Computed values

trigonal PtCu2 (11-20) surface (No. 164), 6.7 Å thick film / DFT (PBEsol) / surface energy 2.09 J/m²
rhombohedral Mo4C3 (11-20) surface (No. 160), 7.5 Å thick film / r²SCAN+SOC (remark: doubtful: it includes the strain energy of another functional's geometry) / surface energy 2.69 J/m²
monoclinic Ni2Cu (100) surface (No. 15), 9.5 Å thick film / HSE06 hybrid DFT (remark: doubtful: it includes the strain energy of another functional's geometry) / surface energy 1.57 J/m²
monoclinic PbCd2SeTe2 (010) surface (No. 8), 9.0 Å thick film / HSE06 hybrid DFT / surface energy 0.20 J/m²